* bare W(110), reaction Mo(CO)6 → Mo(CO)6* (between the inhibitors) at a full inhibitor layer of ethanol (bound by EtOH → C2H5O* + ½ H2; 6.7 per nm²), 1.48 nm² cell, gas at 10 Pa: transition-state theory on rev-vdW-DF2//r2SCAN+rVV10 (remark: not checked against measurements; from a constrained structure, not a true saddle; the inhibitors move aside, over an unknown barrier; the top may be a constrained point on the way into the layer; with estimated vibrations) log10 of the net rate per site in s⁻¹ at 150 °C, ignoring competing reactions -32.8, log10 of the net rate per site in s⁻¹ at 250 °C, ignoring competing reactions -27.0, log10 of the net rate per site in s⁻¹ at 350 °C, ignoring competing reactions -23.0
* amorphous SiO2 with 4.1 OH per nm², reaction O-[C6H15Si]* + Hf(NMe2)4 → O-Hf(NMe2)3* + [C6H15Si]NMe2 (Hf(NMe2)4 = tetrakis(dimethylamido)hafnium) at a full inhibitor layer of butyl(dimethylamino)dimethylsilane (bound by SiMe2(nBu)(NMe2) + H* → SiC6H15* + C2H7N; 2.1 per nm²), 1.45 nm² cell, gas at 10 Pa: transition-state theory on r2SCAN+rVV10 (remark: not checked against measurements; from a constrained structure, not a true saddle; one patch of a glass that a learned potential made; the separated products may be too high; the slab has a lower form; the true top may be higher; with estimated vibrations) log10 of the net rate per site in s⁻¹ at 150 °C, ignoring competing reactions -17.6, log10 of the net rate per site in s⁻¹ at 250 °C, ignoring competing reactions -15.3, log10 of the net rate per site in s⁻¹ at 350 °C, ignoring competing reactions -13.7
* bare TiN(100), reaction [C2H5O]* + Ru(dmbd)(CO)3 → [C2H5O]Ru(dmbd)(CO)2* + CO (Ru(dmbd)(CO)3 = tricarbonyl(2,3-dimethylbutadiene)ruthenium) at a full inhibitor layer of ethanol (bound by EtOH → C2H5O* + ½ H2; 6.7 per nm²), 1.78 nm² cell, gas at 10 Pa: transition-state theory on optB88-vdW//r2SCAN+rVV10 (remark: not checked against measurements; from a constrained structure, not a true saddle; the final products' energy is unknown; with estimated vibrations) log10 of the net rate per site in s⁻¹ at 150 °C, ignoring competing reactions -63.6, log10 of the net rate per site in s⁻¹ at 250 °C, ignoring competing reactions -52.1, log10 of the net rate per site in s⁻¹ at 350 °C, ignoring competing reactions -44.3
* OH-terminated amorphous Al2O3 (7.2 OH nm⁻²), reaction Hf(OtBu)4 → Hf(OtBu)3* + OtBu* (Hf(OtBu)4 = tetrakis(tert-butoxo)hafnium), lateral cell area 2.22 nm², under 10 Pa of gas: transition-state theory on HSE06-D3(BJ)//r2SCAN+rVV10 (remark: r2SCAN+rVV10 missed its lab check on sticking probabilities; includes a surface proton's move; one patch of a glass that a learned potential made; other bonds change too; the product can fall back, so it assumes a further step that takes 1 s; the saddle may be that of another motion; the slab has a lower form; with estimated vibrations) log10 of the net rate per site in s⁻¹ at 150 °C, ignoring competing reactions 0.2, log10 of the net rate per site in s⁻¹ at 250 °C, ignoring competing reactions -1.0, log10 of the net rate per site in s⁻¹ at 350 °C, ignoring competing reactions -4.0, log10 of the net rate per site in s⁻¹ at 450 °C, ignoring competing reactions -6.1